Sc6RuCo [I4/mmm] by AM05 (remark: doubtful: it includes the strain energy of another functional's geometry) → ΔE$_{f}$ -0.19 eV per atom
hexagonal FeCo$_{4}$ [P-6m2] by optPBE-vdW (remark: doubtful: it includes the strain energy of another functional's geometry) → ΔE$_{f}$ 0.07 eV per atom
CrCo5Al4 [P4/mmm] by HSE06 (remark: doubtful: it includes the strain energy of another functional's geometry) → ΔE$_{f}$ -0.31 eV per atom
trigonal Sr$_{2}$Ag$_{6}$In [P-3m1] by HSE06 → ΔE$_{f}$ -0.22 eV per atom
orthorhombic BaSrIn$_{2}$P$_{2}$ [Imma] by HSE06 → ΔE$_{f}$ -0.77 eV per atom
tetragonal Mg$_{2}$GePbP$_{4}$ [I-4] by MS1 → ΔE$_{f}$ -0.28 eV per atom
Hf2TaC2N [P3m1] by r2SCAN → ΔE$_{f}$ -1.23 eV per atom
orthorhombic GaAl$_{2}$As$_{3}$ [Cmc2$_{1}$] by PBEsol+D3(BJ) (remark: doubtful: it includes the strain energy of another functional's geometry) → ΔE$_{f}$ -0.35 eV per atom
CsCl-type VTc by MACE-MPA-0 (machine-learned potential) → ΔE$_{f}$ -0.36 eV per atom
ferroelectric CsH$_{2}$AsO$_{4}$ by SevenNet-l3i5 (machine-learned potential) → ΔE$_{f}$ -1.37 eV per atom
tetragonal Y$_{6}$Cu$_{2}$Zn$_{3}$Ag [I4mm] by r2SCAN+D3(BJ) → ΔE$_{f}$ -0.33 eV per atom
hexagonal Ta$_{3}$Te$_{4}$ [P6$_{3}$/m] by OFR2 (remark: doubtful: it includes the strain energy of another functional's geometry) → ΔE$_{f}$ -0.33 eV per atom
orthorhombic Ba$_{4}$ZnAg$_{2}$Al [Pmm2] by r2SCAN → ΔE$_{f}$ -0.20 eV per atom
In2Ti2O7 [C2/m] by WC (remark: doubtful: it includes the strain energy of another functional's geometry) → ΔE$_{f}$ -2.43 eV per atom
monoclinic NbWS$_{2}$Se$_{2}$ [C2/m] by r2SCAN+D3(BJ) → ΔE$_{f}$ -0.96 eV per atom
orthorhombic Sc$_{8}$Sn$_{2}$SeS$_{5}$ [Immm] by HSE06 → ΔE$_{f}$ -1.59 eV per atom
monoclinic Cd$_{3}$Zn$_{2}$Se$_{3}$TeS [Cm] by r2SCAN → ΔE$_{f}$ -0.73 eV per atom
orthorhombic InB$_{3}$P$_{2}$As$_{2}$ [Amm2] by PBEsol → ΔE$_{f}$ 0.18 eV per atom
Ca4Zn2Al [R-3m] by HSE06 (remark: doubtful: it includes the strain energy of another functional's geometry) → ΔE$_{f}$ -0.13 eV per atom
Zn8InGa3Mg4 [P-1] by PET-OMAD-S (machine-learned potential) → ΔE$_{f}$ -0.01 eV per atom
monoclinic InSbSe [Cm] by r2SCAN+D3(BJ) → ΔE$_{f}$ -0.41 eV per atom
orthorhombic CdHg$_{2}$STe$_{2}$ [Imm2] by PET-OMat-S (machine-learned potential) → ΔE$_{f}$ -0.26 eV per atom
monoclinic Cs$_{4}$LiAg$_{3}$Ti$_{2}$Te$_{8}$ [C2] by PET-MAD-S 1.6 (machine-learned potential) → ΔE$_{f}$ -0.98 eV per atom
Co2Pt [I4/mmm] by MACE-MPA-0 (machine-learned potential) → ΔE$_{f}$ -0.05 eV per atom